Calculated properties

Task: estimate the HSE06@PBE result for the (0001) surface of low quartz (SiO<sub>2</sub>) (7.3 Å thick).
Answer: calculated bandgap 5.5 eV
In experiments on bulk SiO2 (quartz, P3121), the band gap is 9.0 eV (approximate).

Q: What does r2SCAN give for K<sub>3</sub>P (10-11) (P6<sub>3</sub>/mmc, no. 194) (8.9 Å thick)?
A: The electron affinity (EA) is 1.9 eV.

Q: What does LDA give for a neutral Si vacancy in tetragonal WSi2 (I4/mmm) (27-atom cell, Si-rich) (remark: doubtful: it includes the strain energy of another functional's geometry)?
A: The defect formation enthalpy ΔH<sub>f</sub> is 3.1 eV.

Q: What does PBEsol give for TiGeO<sub>4</sub> (Cmmm, no. 65) (remark: doubtful: two programs disagree under PBEsol)?
A: The static ε<sub>r</sub> is 74.